Simulation summary

crystal  case  functional  remark  C–H bond length in charge state 0 [angstrom]  harmonic C-H stretch wavenumber, charge state 0 [cm^-1]  anharmonically corrected C-H stretching frequency, q = 0 [cm^-1]  harmonic C–²H stretching frequency, charge state 0 [cm^-1]  anharmonic stretch wavenumber of the C-D bond, charge 0 [cm^-1]
N on Si's site with added H near the interface of nitrided SiO2 on 4H-SiC(11-20)  4H-SiC side, 2.3 Å from interface no. 1  r2SCAN  one site in one model; the passivant doesn't stay bonded at the defect; this method missed its lab check  1.062  3274  3107  2404  2314
CH3-treated Si dangling bond (N3 back-bonded) near the Si3N4/GaN interface on the polar faces  1.0 Å into amorphous Si3N4 from interface 2 (N face, (000-1), of GaN)  r2SCAN  one site in one model; this method missed its lab check  1.066  3330  3214  2445  2382